| crystal | case | method | bond length from Hf to the ligand's phenolic O [Å] | shortest hafnium–hydroxide bond length [Å] | largest Hf–O(hydroxido) bond distance [Å] |
|---|---|---|---|---|---|
| aqueous [Hf(C6H4O2)(OH)4]²⁻ | octahedral, singlet, ligand bound by 2 phenolic O; ligand, in any protonation state: catecholate | B3LYP-D4/C-PCM with no outer waters | 2.166 | 2.078 | 2.108 |